DFT results

Calculations on Cu3AlS4 (space group I-42m) (+1.5% strain applied along the [001] axis) with HISS yield a density of states within about 0.2 eV of the Fermi level of 0.542 states/eV per atom. Calculations on La2ZnAl3 (space group R-3m) with HISS yield a density of states within about 0.2 eV of the Fermi level of 0.477 states/eV per atom. Calculations on rock-salt TiN (space group Fm-3m) (under biaxial strain of +1.5% in the (001) plane) with DFT-PBEsol yield a density of states within about 0.2 eV of the Fermi level of 0.414 states/eV per atom, a mean Fermi velocity of 7.128 10⁵ m/s, a Drude plasma energy (mean over directions) of 7.752 eV, a Drude plasma energy (in the basal plane) of 7.683 eV, a Drude plasma energy (along c) of 7.890 eV and a resistivity times mean free path, ρλ (mean over directions) of 6.055 10⁻¹⁶ Ω m². As measured, unstrained TiN (Fm-3m) has a plasma energy of 7 eV. With HISS, we obtain for Mo2In3Sb (space group Fmm2) a density of states within about 0.2 eV of the Fermi level of 0.195 states/eV per atom. With rMGGAC, we obtain for IrZn2 (space group Fm-3m) a density of states within about 0.2 eV of the Fermi level of 0.307 states/eV per atom and a mean Fermi velocity of 7.607 10⁵ m/s. Calculations on Tl2Ga2AlSb5 (space group R3m) with mTASK yield a density of states within about 0.2 eV of the Fermi level of 0.025 states/eV per atom. Calculations on InAu2Sb (space group Pm) (uniaxial strain ∥ [010]: +1.5%, transverse dimensions constant) with r2SCAN+SOC yield a density of states within about 0.2 eV of the Fermi level of 0.390 states/eV per atom, a mean Fermi velocity of 9.030 10⁵ m/s, an energy relative to the unstrained cell of 1.625 meV/atom and a uniaxial stress, positive in tension of 1.465 GPa. With PBEsol+SOC, we obtain for Ti3Mg2 (space group R-3m) a density of states within about 0.2 eV of the Fermi level of 1.308 states/eV per atom, a largest spin moment on one atom of 0.717 μB and a largest orbital moment on one atom, in size of 0.014 μB. With DFT-PBEsol, we obtain for CrB2 (space group R-3m) (on the lattice of MoB2) a density of states within about 0.2 eV of the Fermi level of 0.531 states/eV per atom. Calculations on MgPt2Ni (space group Cmmm) with r2SCAN+SOC yield a density of states within about 0.2 eV of the Fermi level of 0.640 states/eV per atom, a largest spin moment on one atom of 0.829 μB and a largest orbital moment on one atom, in size of 0.035 μB. Calculations on ScHf3Zr2 (space group P-62m) with DFT-PBEsol yield a density of states within about 0.2 eV of the Fermi level of 0.672 states/eV per atom. Calculations on AuPd2In (space group I4/mmm) with mBEEF yield a density of states within about 0.2 eV of the Fermi level of 0.255 states/eV per atom. With DFT (LDA), we obtain for V3Mo5 (space group P4/mmm) (remark: doubtful: the average over energy may be far from the value at the Fermi level itself, and can even change the other way) a density of states within about 0.2 eV of the Fermi level of 0.569 states/eV per atom. With WC, we obtain for HfTiWN3 (space group I4mm) (remark: doubtful) a density of states within about 0.2 eV of the Fermi level of 0.318 states/eV per atom. With DFT-HSE06, we obtain for BaCdCuAs2 (space group I-4m2) a density of states within about 0.2 eV of the Fermi level of 0.370 states/eV per atom, a shear modulus (Hill average) of 20.52 GPa, a Young's modulus (Hill average) of 54.52 GPa, an elastic constant C11 of 96.99 GPa, an elastic constant C12 of 31.82 GPa and an elastic constant C13 of 42.24 GPa. Calculations on CaZrSb (space group P4/nmm) with OFR2 yield a density of states within about 0.2 eV of the Fermi level of 0.325 states/eV per atom.